Calculated properties

r²SCAN gives Sc3Cu2Zn (space group P4/mmm) (-1% axial strain in the [110] direction) a density of states within about 0.2 eV of the Fermi level of 0.627 states/eV per atom, an energy relative to the unstrained cell of 0.537 meV/atom and a uniaxial stress, positive in tension of -1.251 GPa.
HSE gives NiAuBi3 (space group P21/m) a density of states within about 0.2 eV of the Fermi level of 0.364 states/eV per atom.
HSE predicts that Ta2Se3 (space group P21/m) (under biaxial strain of -3% in the (010) plane) has a density of states within about 0.2 eV of the Fermi level of 0.241 states/eV per atom, an energy relative to the unstrained cell of 18.75 meV/atom and a mean in-plane stress, positive in tension of -5.712 GPa.
HSE12s+SOC predicts that La3Sb2Se (space group P-3m1) (remark: doubtful: the k-mesh, or the interpolation on it, may be too coarse) has a density of states within about 0.2 eV of the Fermi level of 0.314 states/eV per atom.